Computed values

## otherwise clean Si(001)-2×1, reaction Si2H5* → SiH(SiH3)* + H* (decomposition of an adsorbed fragment; the group's H moves to a surface Si atom that is two bonds from its site, and its Si atom bonds to a surface Si atom that is two bonds from its site) at the two atoms of one dimer (Si-Si2H5 and Si-H), 2.36 nm² cell
transition-state theory on r2SCAN+rVV10 results
remark: this method missed its lab check on barriers; a bare dimer is flat rather than buckled in some state; a lower path may exist; other bonds change too
log10 of the rate constant of crossing the barrier in s⁻¹ (400 °C): 6.8
log10 of the rate constant of crossing the barrier in s⁻¹ (600 °C): 8.5
log10 of the rate constant of crossing the barrier in s⁻¹ (800 °C): 9.6
log10 of the rate constant of crossing the barrier in s⁻¹ (1000 °C): 10.3

## 3C-SiC (F-43m), Ta on Si's site
DD-RSH-CAM results
remark: a further charge may be stable
highest stable charge: 1 e
lowest stable charge: 0.00 e

## bare Ru(0001) surface, band of the C-H stretch of CH bonded to two C and Ru (the lower in wavenumber of 2 such; 2 modes per cell) at the reacting site after the step aniline → NHPh* + H* (aniline dissociates at a bond to H), cell area 1.0 nm²
DFT (PBEsol) results
remark: not checked against measurements; the product may have lower forms
infrared intensity (per cell, field normal to the surface): 0.1 km/mol

## polar o-HfO2 with 3.12% of the cations replaced by Sr and 1.56% of the O sites left vacant as compensation, ε_biax = -3%, (001) film, one Hf31SrO63 SQS, monodomain, axes: 1 long, 3 along P (P = 0 in fluorite)
DFT (PBEsol) results
remark: not checked against measurements
elastic constant C11: 455 GPa
elastic constant C22: 372 GPa
elastic constant C33: 412 GPa
elastic constant C23: 151 GPa
elastic constant C13: 149 GPa
elastic constant C12: 208 GPa

## CoSi (cobalt monosilicide) (P2_13), point defect In_Co
RPBE + defect scattering theory results
remark: not checked against measurements; only the initial slope, as a whole at.% may add far less; may not be converged with the cell's size
residual resistivity in the dilute limit: 1230 μΩ cm per at.%

## amorphous indium gallium oxide (2:1 In:Ga) with one O replaced by F, where the host O had bonds of 1.81 Å to Ga and 2.14 and 2.28 Å to In, Fermi level at the bottom of the conduction band, with respect to 1/2 F2 and 1/2 O2
HSE06 (relaxed in HSE06) results
remark: a learned potential made the glass; not checked against measurements; one site in one model
formation energy (charge +1): -1.53 eV
formation energy (charge -1): 1.53 eV

## m-hafnium dioxide, point defect F_i, net magnetization 2 μB (q = +1), 1 μB (q = 0), metastable geometry for q = 0
HSE06 hybrid DFT results
remark: the same atoms are lower as another defect; from an extrapolated curve; such barriers missed their lab check, and real ones can be far lower
Marcus capture barrier (electron capture at charge +1): 2.34 eV

## gaseous BaMe2, name: dimethylbarium
ωB97X-D3(BJ) results
zero-point energy: 1.735 eV

## H-covered Si(001)-2×1, strained by +3.0% in its plane, neutral Sb atom on Si's site, 2.51 nm² cell
HSE06-D3(BJ)//r2SCAN+rVV10 results
remark: r2SCAN+rVV10 missed its lab check; its electronic state is in doubt
segregation energy from the ninth atomic layer to the top atomic layer (negative if favourable): 0.36 eV
segregation energy from the ninth atomic layer to the second atomic layer (negative if favourable): -0.05 eV
segregation energy from the ninth atomic layer to the third atomic layer (between the dimer rows) (negative if favourable): -0.10 eV
segregation energy from the ninth atomic layer to the third atomic layer (under a dimer row) (negative if favourable): 0.10 eV
segregation energy from the ninth atomic layer to the fourth atomic layer (between the dimer rows) (negative if favourable): -0.09 eV
segregation energy from the ninth atomic layer to the fourth atomic layer (under a dimer row) (negative if favourable): 0.09 eV

## ordered Hf0.5Zr0.5O2 (Pc), point defect H_i, polar orthorhombic phase, Hf and Zr in alternate (001) planes, charge -1, C1 symmetry, local vibrational mode: the 2nd highest of 3
HSE06 at r2SCAN's lattice results
harmonic wavenumber (96-site cell, one k-point): 1319 cm-1

## RuSi (Pm-3m), interstitial B
r2SCAN meta-GGA results
remark: not checked against measurements
formation energy relative to that of B's most stable site (extreme Ru-rich limit, where a native defect costs no energy): 1.45 eV
formation energy relative to that of B's most stable site (extreme Si-rich limit, where a native defect costs no energy): 0.72 eV
formation energy relative to that of B's most stable site (chemical potentials midway between their two extremes): 1.08 eV

## W (tungsten) (Im-3m), free-standing [110] NW (diameter 1.04 nm), 24 atoms per period
PBEsol on rescaled r2SCAN geometries results
remark: this method missed its lab check on elements' work functions
work function: 4.41 eV

## the gas-phase ion-pair formation e⁻ + CoCl(NH2) → Co(NH2)⁺ + Cl⁻ + e⁻
PBE0-D3(BJ)//ωB97X-D3(BJ) results
remark: not checked against measurements
thermochemical threshold energy at 0 K: 8.21 eV

## tetragonal perovskite barium titanium oxide, point defect Cr_Ba
r2SCAN with HSE06 band edges results
remark: the perfect host is probably unstable at 0 K; a further charge may be stable; this method missed its lab check
highest stable charge: 4 e
lowest stable charge: 0.00 e

## Si3≡C• dangling bond near the Al2O3/4H-SiC(0001) interface, 1.0 Å into the 4H-SiC from interface 2, the C face, (000-1), of 4H-SiC against Al2O3, total charge 0, reaction: among the atoms of C• + H2, a step that breaks C-H and Al-H and forms C-H, Al-H and Al-H
LC-ωPBE results
remark: one path at one site in one model; a more direct path may be much lower; the dangling bond's spin starts on another atom; an end point may not be fully relaxed; more than one step, with one saddle converged; the same calculation in HSE06 missed its lab check
energy of the transition state relative to the neutral dangling bond alone and H2 in the gas: 1.60 eV

## a Ti vacancy in a stack of monoclinic HfO2(010) between TiN(001) electrodes with 3.7 more O per nm², in the electrode's outer plane at interface 1, at a site bonded to 5 N + 1 O, 9.4×10¹³ per cm²
HSE06 hybrid DFT results
remark: one site in one model; a hybrid's energy for a metal is a doubtful reference; not checked against measurements
formation energy at the electrode's Fermi level (against hcp Ti): 4.30 eV

## unsupported 8-cation-layer (101) slab cleaved from ferroelectric o-ZrO2 (Pca21), P_s along c, 1×2 surface mesh, O²⁻ added to and removed from the positive and negative faces respectively, 1 each per 74 Å² cell
r2SCAN on r2SCAN+rVV10 geometries results
remark: not checked against measurements
surface energy (mean of both faces): 1.72 J/m²
energy relative to the bulk monoclinic (P21/c) phase: 547.6 meV per cation
energy of the crystal that it was cut from relative to the bulk monoclinic (P21/c) phase: 50.0 meV per cation
energy change from the bare film (per pair of charges put on the faces, negative if favorable): -1.677 eV
vacuum level at the polarization's positive face minus that at its negative face: 0.40 eV

## reaction NiHBr(g) + e⁻ → NiBr⁻(g) + H(g)
B2GP-PLYP-D3(BJ)//ωB97X-D3(BJ) results
remark: not checked against measurements; a ground state's spin is unsure; an electronic state is unsure
thermochemical threshold energy at 0 K: 1.16 eV

## thermal PtSi ALD on PtSi(011) (Si termination, b < a < c) with Pt(PF3)4 precursor followed by SiH4 co-reactant, doses: 10 Pa for 2 s then 100 Pa for 10 s, with 5 s purges
a mean-field microkinetic model on rev-vdW-DF2 (worse than guessing on published processes) results
remark: this model missed its lab check; growth from the precursor alone may be false; its growth probably isn't truly self-limited; saturation is unsure, as dense layers rebuild the surface; no growth of PtSi; that may be false, as this functional puts deposition too far uphill; not yet steady
net Pt growth per cycle (100 °C): 0.00 atoms/nm²
net Si growth per cycle (100 °C): 0.00 atoms/nm²

## amorphous InGaZnO4 (cooled at 3 K/ps), O atom (bonded to 3 Ga; 3.05 Å from the defect) at an O vacancy (charge 0; the missing O was bonded to 2 In, 1 Ga and 1 Zn; nearest metals Zn at 1.5 Å, In at 1.9 Å, Ga at 2.1 Å, In at 3.0 Å and Ga at 3.6 Å)
r2SCAN meta-GGA results
remark: not checked against measurements; a learned potential made the glass; includes a lasting rearrangement of the glass; with the core hole its sign may differ
initial-state O 1s binding-energy shift (relative to its element's mean in the defect-free film): 0.33 eV
initial-state O 1s binding-energy shift (relative to the same atom without the defect): 0.20 eV

## rutile stannic oxide, point defect Mn_Sn, lowest formation energy configuration for each q
r2SCAN meta-GGA results
remark: the supercell may bias an open shell's anisotropy; not checked against measurements
slope of the formation energy with tensile biaxial strain in the (001) plane (charge +1, Fermi level at the valence band top): 107 meV/%
slope of the formation energy with tensile strain under uniaxial stress along [100] (charge +1, Fermi level at the valence band top): 22 meV/%

## gas-phase reaction Zr(N(CH3)2)4 → Zr(N(CH3)2)3(CH3N) + CH3
rev-vdW-DF2//PBE0-D3(BJ) results
remark: not checked against measurements
reaction enthalpy at 298 K: 323.5 kJ/mol

## W in place of one Si atom 4.5 Å below the Si-terminated hexagonal MoSi2(10-11) surface
RPBE on rescaled rev-vdW-DF2 geometries results
remark: the same calculation in rev-vdW-DF2 missed its lab check on pure metals
substitution energy (W taken from solid W, Si returned to solid Si): 2.44 eV

## zinc-blende Si0.5Ge0.5, V_Si–C_Si pair, atomically ordered alloy, net magnetization 1 μB/cell (q = +1), 0 μB/cell (q = 0)
HSE06 hybrid DFT results
remark: the same atoms are lower as another defect; the spin is unsure; may be a broken-symmetry spin state; such values missed their lab check
emission width at 0 K (electron capture at charge +1): 0.05 eV